Calculations on an O atom (bonded to 2 Ga and 1 Zn; 3.05 Å from the defect) at an O vacancy holding two H (charge +2; as one H on metal and a hydroxyl; the missing O was bonded to 1 In, 2 Ga and 1 Zn; nearest metals Ga at 1.8 Å, Ga at 2.3 Å, In at 2.4 Å, Zn at 2.8 Å and Ga at 3.4 Å) in In-Ga-Zn oxide (amorphous, 2:3:1 metal atomic ratio) with HSE06 on r2SCAN geometries (remark: such values missed their lab check; a learned potential made the glass; the sign means little, as η is near 1) yield a quadrupole coupling C_Q of ¹⁷O of 4.26 MHz.
With PBEsol on HSE06 geometries, we obtain for a pair made of a Ca dopant on a Ga site and a Si dopant on a Ga site in α-GaN (charge +1, spin 1/2, about C1 symmetry) a net spin on all the Ca atoms of 0.03 electrons, a net spin on all the Ga atoms of 0.00 electrons, a net spin on all the N atoms of 0.97 electrons and a net spin on all the Si atoms of 0.00 electrons.
Calculations on Er on Bi's site in rhombohedral Bi2Se3 in R-3m with DD-RSH-CAM yield a distance from the Er atom to its nearest neighbour, Se (charge 0) of 2.85 Å and a displacement of the Er atom from the lattice site (charge 0) of 0.15 Å.
With PBEsol, we obtain for the band of the bend of SiH bonded to three Ru (mixed with the wag of H bonded to Ru and Si; antisymmetric stretch of H bonded to Ru and Si; the 3rd highest in wavenumber of 3 such; one mode per cell) at the reacting site before the step Cl* + SiH3* → SiH3Cl (earlier: SiH3Cl dissociates at its bond to Cl) on adsorbate-free Ru(0001) (1.0 nm² cell) (remark: such values missed their lab check in r2SCAN+rVV10) a harmonic wavenumber of 491 cm-1.
With DD-PBE0, we obtain for an interstitial O₂ in amorphous InGaZnO_x (In:Ga:Zn = 1:4:1) (mean over sites beside voids) (remark: a learned potential made the glass; not checked against measurements, and a related check on crystals missed) an effective correlation energy U of 0.15 eV.
Calculations on the splitting of surface-bound HI into hydrogen and iodine adatoms on the (110) face of molybdenum already carrying 2.7 CH₂CHCH₂ per square nanometer (1.12 nm² cell) with harmonic transition-state theory on r2SCAN+rVV10//rev-vdW-DF2 (remark: the same calculation in rev-vdW-DF2 missed its lab check on clean surfaces' barriers) yield a log10 of the forward rate constant in s⁻¹ (200 °C) of 9.3, a log10 of the forward rate constant in s⁻¹ (300 °C) of 10.0, a log10 of the forward rate constant in s⁻¹ (400 °C) of 10.4 and a log10 of the backward rate constant in s⁻¹ (300 °C, per site at unit coverages) of -12.7.
Calculations on interstitial Ru in ordered In₀.₂₅Al₀.₇₅P in P4̄3m (an ordered alloy) with r2SCAN with HSE06 band edges (remark: a lower state may be missing; such peaks were too low in GaN) yield an emission peak if radiative (hole capture at charge 0) of 1.07 eV.
Calculations on Mg on Zn's site next to Sn on Zn's site in wurtzite ZnO in P63mc (charge +1, spin 1/2, about Cs symmetry, nucleus: O with 1 Mg at 1.96 Å and 3 Zn at 1.97 to 2.02 Å, 3.18 Å from the atom with the most spin) with HSE06 (remark: probably depends on the cell's size) yield a net p spin on the atom (in its PAW sphere) of 0.005 electrons.
With PBEsol on r2SCAN geometries, we obtain for vacancy-mediated migration of Os in NiSi in Pnma (on Ni's site, paired with a vacancy of Ni, axes b < a < c) (remark: not checked against measurements; activation energies built on it missed their lab check) a migration barrier (along [100]) of 3.09 eV, a upper bound on the migration barrier (in all three dimensions) of 3.09 eV and a top of the highest hop in which the guest moves (above the lowest guest-vacancy pair) of 3.09 eV.
With HSE06 on r2SCAN geometries, we obtain for an O atom (bonded to 1 In and 3 Zn; 3.10 Å from the defect) at an O vacancy with one H 2.3 Å away (charge -1; as H on metal; the missing O was bonded to 1 In and 3 Zn; the metals nearest to the vacant site are In at 1.5 Å, Zn at 1.7 Å, Zn at 1.9 Å, Zn at 2.4 Å and Zn at 3.4 Å) in amorphous indium zinc oxide with an atomic In:Zn ratio of 1:1 (remark: such values missed their lab check; a learned potential made the glass; it may ionize in a larger cell; metals trap two of the electrons, and in HSE06 such forms are almost never as stable as charge +1) a quadrupole coupling C_Q of ¹⁷O of -2.36 MHz.
Calculations on an N atom (bonded to 2 C and Ta, and to Si of the surface; N-C 1.49 to 1.50 Å, N-Ta 2.25 Å, N-surface Si 1.87 Å) of intact adsorbed Ta(NMe2)5 on clean β-Si₃N₄(0001) surface (coverage 0.67 per nm²) with r2SCAN on r2SCAN+rVV10 geometries (remark: the surface is metastable, as it has a lower form; at best metastable, as a reacted form is lower) yield a Bader charge of N (ground state) of -1.45 e, a Bader charge of N (with the core hole, counting its charge) of -1.30 e and an adsorbate's gain of Bader electrons with the core hole (which overstates the charge transfer) of 0.20.
Calculations on the gas-phase dissociative electron attachment e⁻ + Pt(MeCp)Me2(NH2) → PtMe2(NH2)⁻ + MeCp with r2SCAN-D4//ωB97X-D3(BJ) (remark: not checked against measurements) yield a thermochemical threshold energy at 0 K of 0.53 eV.
With G0W0@ωB97X-D3(BJ)//ωB97X-D3(BJ), we obtain for gaseous AlCl2(NHtBu) (name: (tert-butylamido)dichloroaluminium) (remark: not checked against measurements) a binding energy of occupied level 20 (counted from the highest, with levels of like energy grouped) of 27.6 eV.
Calculations on the reaction Si2Cl6(g) → Si2Cl5* + Cl* (dissociative adsorption; Si2Cl5 goes to the Si rest atom and Cl to the Si adatom) at an adatom and the nearest rest atom (bare Si and bare Si) on clean Si(111)-2×2 adatom surface (1.54 nm² cell) with transition-state theory on r2SCAN+rVV10 (remark: this method missed its lab check on barriers) yield a log10 of the rate constant of crossing the barrier in s⁻¹ (from the adsorbed state, 800 °C) of 10.7 and a log10 of the rate constant of crossing the barrier in s⁻¹ (from the adsorbed state, 1000 °C) of 10.9.
Calculations on Cl on O's site next to Ga on Zr's site in monoclinic ZrO2 in P21/c (charge -1, spin 1/2, on the O site with 3 Zr at a mean 2.09 Å, about C1 symmetry) with r2SCAN on HSE06 geometries (remark: this charge is never the stable one) yield a net spin on all the Cl atoms of 0.01 electrons, a net spin on all the Ga atoms of 0.00 electrons, a net spin on all the O atoms of 0.29 electrons and a net spin on all the Zr atoms of 0.70 electrons.
Calculations on N on O's site near the interface of amorphous SiO2 on amorphous InGaZnO4 (6.5 Å into the amorphous InGaZnO4 from interface 1, at a site bonded to 1 Ga + 1 In + 1 Zn) with HSE06 (remark: one site in one model) yield a net spin moment (charge state -1) of 0.00 μB, a length of the N atom's shortest bond, to Ga (charge state -1) of 1.883 Å and an intrinsic atomic orbital (IAO) charge of the N atom (charge state -1) of -1.09 e.
Calculations on the reaction Si2Cl6* → 2 SiCl3* on Mo/Si-terminated tetragonal MoSi2(110) with harmonic transition-state theory on r2SCAN+rVV10//rev-vdW-DF2 (remark: the same calculation in rev-vdW-DF2 missed its lab check on barriers; the barrier may be too low, as DFT didn't follow the whole path; it probably has a faster way to split) yield a log10 of the forward rate constant in s⁻¹ (200 °C) of 8.9, a log10 of the forward rate constant in s⁻¹ (300 °C) of 9.6, a log10 of the forward rate constant in s⁻¹ (400 °C) of 10.0, a log10 of the backward rate constant in s⁻¹ (300 °C, per site at unit coverages) of 0.4 and a log10 of the reaction probability per collision from the gas (300 °C) of 0.0.
With HSE06, we obtain for a Ga dangling bond (backed by two As and one O) with Mg in place of the Ga near the interface of Al2O3 on cation-terminated In0.5Ga0.5As(001) (0.4 Å into the In0.5Ga0.5As from interface 1, the upper cation-terminated (001) face of In0.5Ga0.5As against Al2O3) (remark: one site in one model; shallow levels aren't counted) a stable charge across the gap of In0.5Ga0.5As of 0.00 e.
Calculations on Ta_4 adsorbed on pristine rutile TiO₂(110) (lowest form found, unreacted with the surface) with r2SCAN+rVV10 (remark: this method missed its lab check; rests on an intact structure that is metastable against reacting with the surface; depends on the slab's thickness) yield a binding energy per atom against isolated adatoms (positive if bound) of 1.23 eV, an energy to detach one atom as an isolated adatom of 2.69 eV, an energy per atom relative to the bulk metal of 1.57 eV, a binding energy per atom against free atoms (positive if bound) of 6.73 eV and an energy to split into adsorbed clusters of 2 and 2 atoms of 1.41 eV.
Calculations on Mg diffusion along the coincidence interface of Cu(001) with TiN(001) (matched at 13:9 surface cells, rotated by 33.7°, TiN strained by 1.5% and 1.5%) with PBEsol (remark: the same calculation in r2SCAN missed its lab check; an idealized interface) yield a migration barrier of the pair of substitutional Mg and a vacancy on Cu sites (along [110]) of 1.04 eV, a migration barrier of the pair of substitutional Mg and a vacancy on Cu sites (along [-110]) of 1.04 eV, a migration barrier of the Mg interstitial or interstitialcy (along [110]) of 1.72 eV and a migration barrier of the Mg interstitial or interstitialcy (along [-110]) of 1.72 eV.
Calculations on Ge on C's site next to S on C's site in C in Fd-3m (charge -1, spin 1/2, about Cs symmetry, nucleus: Ge with 3 C at 1.77 to 1.78 Å and 1 S at 1.98 Å, part of the defect, 2.71 Å from the atom with the most spin) with HSE06 yield a quadrupole coupling eQVzz/h of ⁷³Ge of -13.1 MHz, a field-gradient asymmetry η of 0.56, a net spin on the atom (in its Voronoi cell) of 0.007 electrons, a net s spin on the atom (in its PAW sphere) of 0.004 electrons, a net p spin on the atom (in its PAW sphere) of -0.001 electrons and a net d spin on the atom (in its PAW sphere) of 0.003 electrons.
With r2SCAN + harmonic transition-state theory, we obtain for a carbon dangling bond back-bonded to three silicon atoms near the interface of SiO₂ on the polar basal faces of 4H-SiC (model #3) (0.7 Å into the 4H-SiC from interface 2, the C face, (000-1), of 4H-SiC against SiO2, total charge +1, reaction: C-H → bare C + H in a nearby bond) (remark: one path at one site in one model; the bonds that change differ from those named; the products have a lower arrangement; only H's modes are counted; no tunnelling; the same calculation in HSE06 missed its lab check) a kinetic isotope effect on the reverse rate, hydrogen over deuterium (at 125 °C) of 3.2 and a kinetic isotope effect on the reverse rate, hydrogen over deuterium (at 400 °C) of 2.1.
Calculations on the band of the O-H stretch of OH bonded to two Hf (the lower in wavenumber of 2 such; one mode per cell) at the reacting site after the step O-HfCl3* + H2O → O-HfCl2(OH)* + HCl (earlier: HfCl4 binds at O-H and loses Cl as HCl) on amorphous HfO₂ surface carrying 6.7 × 10¹⁴ OH/cm² (1.2 nm² cell) with rev-vdW-DF2 (remark: such values missed their lab check in r2SCAN+rVV10; one small patch, and a learned potential made the glass; the product may have lower forms) yield a harmonic wavenumber of 3576 cm-1.
With r2SCAN+rVV10, we obtain for the band of the Si-O stretch of OH bonded to Hf and Si (one mode per cell) at the reacting site after the step Hf-O-H* + GaMe3 → Hf-O-GaMe2* + CH4 (earlier: HfCl4 binds at O-H and loses Cl as HCl, then H2O replaces the grafted group's Cl with OH, releasing HCl (three times)) on low-cristobalite SiO₂(101) (single-silanol coverage: 4.9 nm⁻²) (1.6 nm² cell) (remark: not checked against measurements; the product may have lower forms) an infrared intensity (per cell, field normal to the surface) of 33 km/mol.
With PBEsol on r2SCAN geometries, we obtain for Y migration by the vacancy mechanism in NiSi2 in Fm-3m (on Ni's site, paired with a vacancy of Ni) (remark: not checked against measurements; activation energies built on it missed their lab check) a migration barrier (in all three dimensions) of 3.30 eV and a top of the highest hop in which the guest moves (above the lowest guest-vacancy pair) of 3.18 eV.
Calculations on a near-interface carbon interstitial in Al₂O₃/4H-SiC(0001) (5.4 Å into the 4H-SiC from interface 2, the C face, (000-1), of 4H-SiC against Al2O3, bonded to 1 C + 2 Si at charge +2, bonded to 4 Si at charge -2) with HSE06 (remark: one site in one model; the defect moves or rebonds away from this site; its depth differs with its charge) yield a net spin moment (charge state -2) of 0.00 μB, a length of the C atom's shortest bond, to Si (charge state -2) of 1.812 Å and an intrinsic atomic orbital (IAO) charge of the C atom (charge state -2) of -1.07 e.
Calculations on interstitial Rh in amorphous Si₄O₅N₂ (charge +2, Fermi level at mid-gap, mean over cells' lowest sites) with PBEsol on r2SCAN geometries (remark: not checked against measurements; a learned potential made the glass) yield a solution energy (against bulk Rh) of 5.33 eV and a solution energy (against a free Rh atom) of -1.35 eV.
Calculations on a pair made of a Fe dopant on a Ga site and a Ge dopant on a Ga site in beta-Ga₂O₃ in C2/m (charge 0, spin 2, on the Ga site with 4 O at a mean 1.84 Å and the Ga site with 6 O at a mean 2.00 Å, about C1 symmetry, nucleus: Ge with 4 O at 1.73 to 1.78 Å, part of the defect, 3.32 Å from the atom with the most spin) with PBEsol on HSE06 geometries yield a quadrupole coupling eQVzz/h of ⁷³Ge of 24.7 MHz and a net spin on the atom (in its Voronoi cell) of 0.005 electrons.
With HSE06, we obtain for Bi on Y's site in cubic Y2O3 in Ia-3 (charge -3, spin 1/2, on the Y site with 6 O at a mean 2.28 Å, about C1 symmetry, nucleus: O with 3 Y at 2.10 to 2.27 Å, 3.2 Å from the atom with the most spin) (remark: this charge is never the stable one) a principal ¹⁷O hyperfine value (smallest in size) of -5.99 MHz, a principal ¹⁷O hyperfine value (middle in size) of -6.16 MHz, a principal ¹⁷O hyperfine value (largest in size) of -18.5 MHz and a core-polarization part of the isotropic ¹⁷O hyperfine coupling of 3.15 MHz.
Calculations on a bilayer of HfSSe (S-Hf-Se from the bottom) on GaSe sliding from AbbA BaC to AbbA CbA stacking (sites lettered from the bottom, anions in capitals, strained to a common lattice) with optB86b-vdW (remark: not checked against measurements) yield a lattice constant of 3.720 Å, a change in the electrostatic potential step (vacuum above minus below) of 22.7 mV and a switchable 2D polarization (half the magnitude of the change in the vertical dipole per area) of 0.101 pC/m.
Calculations on Mg on Ti's site in amorphous TiB2 (mean over sites) with PBEsol on r2SCAN geometries (remark: not checked against measurements; a learned potential made the glass; sites were chosen for an easy hop of the host's atom) yield a binding energy to a neighbouring Ti vacancy (positive if they attract) of 0.14 eV.
With PBEsol, we obtain for polar orthorhombic (Pca21) ZrO₂ with Mg on 6.25% of the cation sites and Mo on 6.25% of the cation sites (stress-free, one quasi-random Zr28Mg2Mo2O64 cell) a mean static permittivity (at fixed strain) of 28.5, a static permittivity along the long axis a (at fixed strain) of 23.4, a static permittivity along b (at fixed strain) of 30.6 and a static permittivity along the polar axis c (at fixed strain) of 31.3.